Simulation summary

We ran scalar-relativistic r²SCAN on a single gas-phase pair of neutral N and La atoms (lowest electronic state found, relative to the separated-atom limit) (remark: not checked against measurements) and found that its interaction energy (0.2 Å apart) is 7222.9 eV, its interaction energy (0.25 Å apart) is 4440.9 eV, its interaction energy (0.3 Å apart) is 2925.7 eV, its interaction energy (0.35 Å apart) is 2034.4 eV, its interaction energy (0.4 Å apart) is 1456.0 eV and its interaction energy (0.45 Å apart) is 1055.4 eV. When a single gas-phase pair of neutral Rh and Re atoms (lowest electronic state found, relative to the separated-atom limit) is calculated with scalar-relativistic MP2 (remark: not checked against measurements), the interaction energy (0.4 Å apart) is 7629.7 eV. When an isolated pair of neutral S atoms (lowest electronic state found, relative to the separate atoms) is calculated with scalar-relativistic PBE0 (remark: not checked against measurements), the interaction energy (0.45 Å apart) is 871.9 eV, the interaction energy (0.5 Å apart) is 646.1 eV, the interaction energy (0.6 Å apart) is 380.4 eV, the interaction energy (0.7 Å apart) is 241.7 eV, the interaction energy (0.8 Å apart) is 161.6 eV and the interaction energy (0.9 Å apart) is 107.9 eV. We ran scalar-relativistic MP2 on a single gas-phase pair of neutral Ni and Cd atoms (lowest electronic state found, relative to the separated-atom limit) (remark: not checked against measurements; less sure, as one determinant describes the pair poorly) and found that its interaction energy (1.4 Å apart) is 25.08 eV and its interaction energy (1.5 Å apart) is 16.05 eV. We ran scalar-relativistic LDA on a single gas-phase pair of neutral Tc and Ag atoms (lowest electronic state found, relative to the separated-atom limit) (remark: not checked against measurements) and found that its interaction energy (2.4 Å apart) is -2.083 eV. We ran scalar-relativistic PBE0 on a single gas-phase pair of neutral Ni and Te atoms (lowest electronic state found, relative to the separated-atom limit) (remark: not checked against measurements) and found that its interaction energy (0.3 Å apart) is 8977.7 eV, its interaction energy (0.35 Å apart) is 6035.7 eV, its interaction energy (0.4 Å apart) is 4228.9 eV, its interaction energy (0.45 Å apart) is 3024.9 eV, its interaction energy (0.5 Å apart) is 2154.3 eV and its interaction energy (0.6 Å apart) is 1153.8 eV. We ran scalar-relativistic r²SCAN on a single gas-phase pair of neutral Be and Hf atoms (lowest electronic state found, relative to the separated-atom limit) (remark: not checked against measurements) and found that its interaction energy (0.45 Å apart) is 633.2 eV, its interaction energy (0.5 Å apart) is 461.3 eV and its interaction energy (0.6 Å apart) is 260.1 eV. When a single gas-phase pair of neutral F and Mo atoms (lowest electronic state found, relative to the separated-atom limit) is calculated with scalar-relativistic r²SCAN (remark: not checked against measurements), the interaction energy (0.2 Å apart) is 7220.1 eV, the interaction energy (0.25 Å apart) is 4512.5 eV, the interaction energy (0.3 Å apart) is 2942.1 eV, the interaction energy (0.35 Å apart) is 1999.6 eV, the interaction energy (0.4 Å apart) is 1413.3 eV and the interaction energy (0.45 Å apart) is 1031.6 eV. When a single gas-phase pair of neutral Na and Pd atoms (lowest electronic state found, relative to the separated-atom limit) is calculated with scalar-relativistic MP2 (remark: not checked against measurements), the interaction energy (0.5 Å apart) is 988.9 eV, the interaction energy (0.6 Å apart) is 555.2 eV, the interaction energy (0.8 Å apart) is 206.8 eV, the interaction energy (0.9 Å apart) is 131.8 eV, the interaction energy (1 Å apart) is 84.41 eV and the interaction energy (1.1 Å apart) is 54.02 eV. We ran scalar-relativistic LDA on a single gas-phase pair of neutral He and Ca atoms (lowest electronic state found, relative to the separated-atom limit) (remark: not checked against measurements) and found that its interaction energy (0.05 Å apart) is 8185.9 eV, its interaction energy (0.07 Å apart) is 5227.0 eV, its interaction energy (0.1 Å apart) is 3118.8 eV, its interaction energy (0.125 Å apart) is 2207.8 eV, its interaction energy (0.15 Å apart) is 1647.1 eV and its interaction energy (0.2 Å apart) is 1016.6 eV. We ran scalar-relativistic CCSD(T) on a single gas-phase pair of neutral Ca and Kr atoms (lowest electronic state found, relative to the separated-atom limit) (remark: not checked against measurements; less sure, as one determinant describes the pair poorly) and found that its interaction energy (1.1 Å apart) is 97.58 eV. When a single gas-phase pair of neutral B and As atoms (lowest electronic state found, relative to the separated-atom limit) is calculated with scalar-relativistic MP2 (remark: not checked against measurements), the interaction energy (0.8 Å apart) is 73.48 eV, the interaction energy (0.9 Å apart) is 46.54 eV, the interaction energy (1 Å apart) is 29.15 eV, the interaction energy (1.1 Å apart) is 17.42 eV, the interaction energy (1.2 Å apart) is 9.515 eV and the interaction energy (1.3 Å apart) is 4.303 eV. When a single gas-phase pair of neutral S and Au atoms (lowest electronic state found, relative to the separated-atom limit) is calculated with scalar-relativistic MP2 (remark: not checked against measurements), the interaction energy (1 Å apart) is 133.2 eV, the interaction energy (1.1 Å apart) is 81.97 eV, the interaction energy (1.2 Å apart) is 50.57 eV, the interaction energy (1.3 Å apart) is 30.79 eV, the interaction energy (1.4 Å apart) is 18.10 eV and the interaction energy (1.5 Å apart) is 9.911 eV. We ran scalar-relativistic ωB97M-V on a single gas-phase pair of neutral B and Ba atoms (lowest electronic state found, relative to the separated-atom limit) (remark: not checked against measurements) and found that its interaction energy (0.15 Å apart) is 9151.3 eV, its interaction energy (0.2 Å apart) is 5306.9 eV, its interaction energy (0.25 Å apart) is 3293.6 eV, its interaction energy (0.3 Å apart) is 2171.9 eV, its interaction energy (0.35 Å apart) is 1514.2 eV and its interaction energy (0.4 Å apart) is 1100.4 eV. We ran scalar-relativistic LDA on a single gas-phase pair of neutral Cd and Lu atoms (lowest electronic state found, relative to the separated-atom limit) (remark: not checked against measurements) and found that its interaction energy (2.6 Å apart) is -0.356 eV and its interaction energy (2.8 Å apart) is -0.613 eV. We ran scalar-relativistic MP2 on a single gas-phase pair of neutral Se and Xe atoms (lowest electronic state found, relative to the separated-atom limit) (remark: not checked against measurements) and found that its interaction energy (1.4 Å apart) is 48.37 eV, its interaction energy (1.5 Å apart) is 32.74 eV, its interaction energy (1.6 Å apart) is 21.96 eV, its interaction energy (1.8 Å apart) is 9.573 eV, its interaction energy (2 Å apart) is 4.029 eV and its interaction energy (2.2 Å apart) is 1.736 eV.